Calculated properties

amorphous SrTiO3, reaction Ti-O + H2 → Ti-H + H-O of one molecule with one Ti-O bond, at one 1.74 Å bond picked as typical, with the attacked Ti bonded to 5 O, and the leaving O to 1 Ti and 3 Sr at angles of 111°, 127° and 142° to the bond by r2SCAN on r2SCAN+rVV10 geometries (remark: the same calculation in r2SCAN+rVV10 missed its lab check on reaction energies; a learned potential made the glass; other bonds change too; the search is unsure in glasses with a metal; reducing the cations instead may be far more favourable; the attacked bond doesn't fully break) -> overall reaction energy from the free gas molecule and guest-free glass to the product (negative if downhill) 0.86 eV
Pca21-phase ZrO2 doped with 3.12% La and 3.12% Sc (cation-site basis) and containing 1.56% compensating O vacancies (O-site basis), fully relaxed at zero stress, one Zr30LaScO63 special quasirandom structure, uniform switching path that exchanges the polar and spacer layers by HSE06 on r2SCAN+rVV10 geometries (remark: not checked against measurements) -> ΔEsw (switching barrier) 36.7 meV per formula unit
non-crystalline In–Ga–Zn oxide with [In]:[Ga]:[Zn] = 2:1:1, O atom (of a hydroxyl; neighbours Ga at 1.87 Å (which has 4 O), In at 2.17 Å (6 O); H at 0.983 Å; 0.98 Å from the defect) at interstitial H (charge +1; as a hydroxyl; nearest metals Ga at 2.3 Å, In at 2.6 Å, In at 2.8 Å, Ga at 3.1 Å and In at 3.2 Å) by HSE06 ΔSCF on r2SCAN geometries (remark: a learned potential made the glass; includes a lasting rearrangement of the glass; without the cell's charged background, about 0.2 eV higher per unit of positive charge) -> XPS chemical shift ΔEb of the O 1s level relative to its mean in the defect-free film 1.63 eV
InGaZnO4 in a low-density amorphous state at 4.75 g/cm³, O atom (neighbours Ga at 1.83 Å (which has 4 O), Ga at 1.87 Å (4 O), Zn at 2.06 Å (4 O)), non-defective cell, melt-quench realization 5, spectrum broadened by 1 eV, photon energies calibrated using the experimental ZnO peak by r2SCAN with a full core hole (remark: not checked against measurements; a learned potential made the glass) -> oxygen K-edge photoabsorption cross section at peak 1 of 3 1.29 Mb, σ_peak (O K-edge, 2nd of 3 peaks) 0.85 Mb, peak absorption cross section σ_peak at the oxygen K edge (3rd peak out of 3) 0.62 Mb
VSi2 (space group P6222), site-exchange disorder, degree of long-range order 0.76 on a scale from 0 (random) to 1 (ordered), ferromagnetic initial guess by DFT-PBEsol -> magnetic moment magnitude averaged over atoms 0.00 μ_B, largest local magnetic moment magnitude 0.01 μ_B
HfSiO4 (space group I41/amd), Se on O's site by hybrid DFT (HSE06) (remark: a charge may not be stable; the host's gap may be too narrow) -> (1+/2+) defect level above the top of the valence band 1.98 eV, (1+/2+) defect level below the bottom of the conduction band 5.26 eV, (0/1+) defect level above the top of the valence band 2.15 eV, (0/1+) defect level below the bottom of the conduction band 5.09 eV
clean Ir(111), C atom (bonded to O and 3 C) of intact adsorbed tBuOH, adsorbed at a surface density of 0.98 × 10¹⁴ per cm² by r2SCAN ΔSCF on r2SCAN+rVV10 geometries (remark: not checked against measurements) -> core-level C 1s binding-energy shift (relative to C bonded to O and 3 C in gaseous tBuOH, after adding the adsorbate-free surface's work function) -0.20 eV, initial-state part of the C 1s shift (relative to C bonded to O and 3 C in gaseous tBuOH, after adding the adsorbate-free surface's work function) 1.83 eV, final-state (screening) part of the C 1s shift (relative to C bonded to O and 3 C in gaseous tBuOH, after adding the adsorbate-free surface's work function) -2.03 eV
the aqueous equilibrium [Pd(HSO4)(H2O)3]⁺ ⇌ [Pd(SO4)(H2O)3] + H⁺, ligand, in any protonation state: sulfate by PBE0-D3(BJ)/SMD//B3LYP-D4 with no outer waters and a literature proton hydration energy (remark: the same calculation in ωB97M-V/SMD missed its lab check; the method's mean absolute error on like measurements is 4.1 log units) -> negative base-10 logarithm of the acid dissociation constant at 25 °C -5.8
unmodified ZrO2(-111) in the monoclinic phase, ordered monolayer of the alcohol C4H10O (R-OH → RO* + H*, R = butyl, H* on a surface anion), surface density 2.25 molecules per nm², 1 in each cell by rev-vdW-DF2 (remark: not checked against measurements) -> average reaction energy per adsorbate (uncoated surface and gas as reference, negative = favourable) -1.73 eV, ΔE_rxn per unit area (vs uncoated surface + gas, negative if exothermic) -3.9 eV/nm²
substitutional In on the As site near the In-terminated InAs(001) surface covered with HfO2, 1.1 Å into the InAs from interface 2, the lower cation-terminated (001) face of InAs against HfO2, at a site bonded to 4 In, Fermi level at the VBM of InAs, against tetragonal In and grey As by DFT (r2SCAN) (remark: one site in one model; not checked against measurements) -> formation energy for a defect charge of 0 1.78 eV, formation energy for a defect charge of -1 2.26 eV, formation energy for a defect charge of -2 2.84 eV
restructured model of amorphous Si3N4 containing NH2 and NH, one impact of a neutral 25 eV H atom, 0 K slab, normal-incidence trajectory whose line lies 1.12 Å from N 4.2 Å under the top and 0.41 Å from Si 5.2 Å under the top by r2SCAN molecular dynamics (remark: the slab is thin for this impact; one trajectory, not a mean; a learned potential made the glass) -> residual kinetic energy of the retained atoms when the run ends at 94 fs 1.20 eV, ΔE_pot at end of run (94 fs) 1.15 eV, accumulated damping loss E_damp to the surrounding solid at the last time step (t = 94 fs) 1.09 eV
wurtzite ZnO, clean (10-10) surface, ordered monolayer of the phosphonic acid C6H6F9O3P (R-PO(OH)2 → RPO3H* + H*, R = 1H,1H,2H,2H-perfluorohexyl, H* on a surface anion), surface density 1.99 molecules per nm², 1 in each cell by optB88-vdW on rev-vdW-DF2 geometries (remark: not checked against measurements) -> average reaction energy per adsorbate (uncoated surface and gas as reference, negative = favourable) -4.13 eV